Calculated properties

formula; case; functional; ²⁷Al C_Q [MHz]; EFG asymmetry parameter η; atomic spin population (Voronoi partitioning) [electrons]; site-projected net spin of s character (PAW sphere) [electrons]; PAW-sphere p spin population of the atom [electrons]; d-projected spin magnetization within the atom's PAW sphere [electrons]
Al1 N1; Hf-N pair (Hf_{Al}–N_{i}), charge +1, spin 1/2, about C1 symmetry, nucleus: Al with 4 N at 1.85 to 1.87 Å, 2.75 Å from the atom with the most spin; HSE06; 8.30; 0.51; 0.026; 0.007; 0.015; 0.007